First-principles data

When holes in ZnBeTe2 [P-4m2, tetragonal] is calculated with HSE06+SOC, the Seebeck coefficient at 600 K (doping 1e+18 per cm³) is 521 μV/K, the Seebeck coefficient at 600 K (doping 1e+19 per cm³) is 330 μV/K, the Seebeck coefficient at 600 K (doping 1e+20 per cm³) is 166 μV/K and the Seebeck coefficient at 600 K (doping 1e+21 per cm³) is 56 μV/K.

We ran r²SCAN+SOC on n-type carriers in cubic ZnS and found that its Seebeck coefficient at 600 K (doping 1e+18 per cm³) is -377 μV/K, its Seebeck coefficient at 600 K (doping 1e+19 per cm³) is -190 μV/K and its Seebeck coefficient at 600 K (doping 1e+20 per cm³) is -60 μV/K.

We ran r²SCAN+SOC on holes in RbAuBr4 [P21/c, monoclinic] (remark: The undoped crystal's own electrons and holes change the coefficient by 10 μV/K or more up to 10¹⁸ per cm³ at 900 K, and the second set's often at heavier doping and lower temperature too. Those values hang on the gap, and on giving electrons and holes the same relaxation time. r2SCAN usually makes a gap too narrow. HSE06 gives these bands a gap of 2.38 eV; The holes are so heavy that they may hop rather than move in bands, which the calculation assumes) and found that its Seebeck coefficient at 600 K (doping 1e+18 per cm³) is 810 μV/K, its Seebeck coefficient at 600 K (doping 1e+19 per cm³) is 612 μV/K, its Seebeck coefficient at 600 K (doping 1e+20 per cm³) is 414 μV/K and its Seebeck coefficient at 600 K (doping 1e+21 per cm³) is 217 μV/K.

We ran HSE06+SOC on holes in Na2CS3 [C2/c, monoclinic] and found that its Seebeck coefficient at 600 K (doping 1e+18 per cm³) is 712 μV/K, its Seebeck coefficient at 600 K (doping 1e+19 per cm³) is 514 μV/K, its Seebeck coefficient at 600 K (doping 1e+20 per cm³) is 315 μV/K and its Seebeck coefficient at 600 K (doping 1e+21 per cm³) is 120 μV/K.

We ran r²SCAN+SOC on n-type carriers in cubic CsLiMoO4 and found that its Seebeck coefficient at 600 K (doping 1e+18 per cm³) is -795 μV/K, its Seebeck coefficient at 600 K (doping 1e+19 per cm³) is -597 μV/K, its Seebeck coefficient at 600 K (doping 1e+20 per cm³) is -399 μV/K and its Seebeck coefficient at 600 K (doping 1e+21 per cm³) is -204 μV/K.

When n-type carriers in NaMgBO3 [C2/c, monoclinic] is calculated with HSE06+SOC, the Seebeck coefficient at 600 K (doping 1e+18 per cm³) is -488 μV/K, the Seebeck coefficient at 600 K (doping 1e+19 per cm³) is -293 μV/K and the Seebeck coefficient at 600 K (doping 1e+20 per cm³) is -120 μV/K.

When electrons in HgCd3Te4 [P-4m2] is calculated with r²SCAN+SOC (remark: The undoped crystal's own electrons and holes change the coefficient by 10 μV/K or more up to 10¹⁸ per cm³ at 900 K, and the second set's often at heavier doping and lower temperature too. Those values hang on the gap, and on giving electrons and holes the same relaxation time. r2SCAN usually makes a gap too narrow. HSE06 gives these bands a gap of 0.84 eV), the Seebeck coefficient at 600 K (doping 1e+18 per cm³) is -237 μV/K and the Seebeck coefficient at 600 K (doping 1e+19 per cm³) is -96 μV/K.

When electrons in ZnBeS2 [P-4m2] is calculated with HSE06+SOC, the Seebeck coefficient at 600 K (doping 1e+18 per cm³) is -581 μV/K, the Seebeck coefficient at 600 K (doping 1e+19 per cm³) is -384 μV/K, the Seebeck coefficient at 600 K (doping 1e+20 per cm³) is -200 μV/K and the Seebeck coefficient at 600 K (doping 1e+21 per cm³) is -66 μV/K.

We ran HSE06+SOC on n-type carriers in TiSiO4 [F-43m, cubic] and found that its Seebeck coefficient at 600 K (doping 1e+18 per cm³) is -816 μV/K, its Seebeck coefficient at 600 K (doping 1e+19 per cm³) is -617 μV/K, its Seebeck coefficient at 600 K (doping 1e+20 per cm³) is -419 μV/K and its Seebeck coefficient at 600 K (doping 1e+21 per cm³) is -223 μV/K.

We ran HSE06+SOC on n-type carriers in BaCaPb [Pnma, orthorhombic] and found that its Seebeck coefficient at 600 K (doping 1e+18 per cm³) is -224 μV/K, its Seebeck coefficient at 600 K (doping 1e+19 per cm³) is -261 μV/K, its Seebeck coefficient at 600 K (doping 1e+20 per cm³) is -117 μV/K and its Seebeck coefficient at 600 K (doping 1e+21 per cm³) is -75 μV/K.

We ran HSE on holes in rock salt ErBi and found that its Seebeck coefficient at 600 K (doping 1e+18 per cm³) is -10 μV/K, its Seebeck coefficient at 600 K (doping 1e+19 per cm³) is -10 μV/K, its Seebeck coefficient at 600 K (doping 1e+20 per cm³) is -9 μV/K and its Seebeck coefficient at 600 K (doping 1e+21 per cm³) is 10 μV/K.

We ran r²SCAN+SOC on n-type carriers in Sr3CaO4 [Pm-3m, cubic] and found that its Seebeck coefficient at 600 K (doping 1e+18 per cm³) is -614 μV/K, its Seebeck coefficient at 600 K (doping 1e+19 per cm³) is -416 μV/K, its Seebeck coefficient at 600 K (doping 1e+20 per cm³) is -224 μV/K and its Seebeck coefficient at 600 K (doping 1e+21 per cm³) is -74 μV/K.